Calculated properties

Pd3Se4 [R-3m, no. 166] by r2SCAN+rVV10 -> E_form -0.29 eV atom⁻¹
CaAg2Bi2 [P4/nmm, no. 129] by r²SCAN -> E_form -0.27 eV atom⁻¹
SnNbTe6 [C2/m, no. 12] by r2SCAN+rVV10 -> E_form -0.26 eV atom⁻¹
AgNpO4 [P21/c] by r²SCAN -> E_form -2.01 eV atom⁻¹